DFT-r2SCAN gives Be$_{7}$NiC$_{2}$ [I4/mmm] (spin-restricted) a G of 151 GPa and a Young's modulus of 353 GPa.

DFT-PBE predicts that LiOsRh2 [Imm2] has a G of 72 GPa and a Young's modulus of 192 GPa.

r²SCAN+rVV10 gives Fe2Se3S [Pm] an enthalpy of formation of -0.4 eV/atom.

r²SCAN+U+rVV10 predicts that Be2MnO3 [Pca21] has a calculated minimum direct energy gap of 3.98 eV.

r²SCAN+rVV10 predicts that SrIBr [Pnma] has a mass density of 4.93 g/cc, a decomposition energy (negative if stable) of -30 meV/atom and a cohesive energy per atom of 3.84 eV/atom.

DFT-HSE06 gives Tl3Bi2O4Cl3 [P4/mmm] a calculated band gap of 2.4 eV.

DFT-PBE gives CaKP [P4/nmm] a calculated minimum direct energy gap of 1.79 eV.

DFT-r2SCAN predicts that Na3Mn4Te6 [C2/m] has a mass density of 4.44 g/cc, a decomposition energy (negative if stable) of 33 meV/atom, a cohesive energy per atom of 3.04 eV/atom and a density of states at the Fermi energy of 0.30 per eV per atom. In the lab, it shows a density of 3.952 g/cm³ (single crystal, X-ray density, single-crystal X-ray diffraction).

r²SCAN+U gives CrBaF$_{6}$ [C2/m] (remark: the magnetic order is undecided) a magnetic moment of 0.2 Bohr magnetons per atom.

r²SCAN+rVV10 predicts that CaTiFe3P3 [P4/nmm] has a highest magnetic moment on any atom of 2.58 μB, a spontaneous magnetization of 0.53 T, a magnitude of the spin polarization at the Fermi level of 19 % and a magnetic energy difference ΔE = E$_{other}$ − E$_{FM}$ (lowest-energy other order) of 4 meV per magnetic atom.

DFT-r2SCAN gives Zn$_{2}$Cu$_{2}$Eu$_{3}$P$_{4}$ [P-3m1] a K$_{0}$ of 76 GPa.

DFT-r2SCAN gives Ir$_{2}$SrSi$_{2}$ [I4/mmm] a K$_{0}$ of 115 GPa.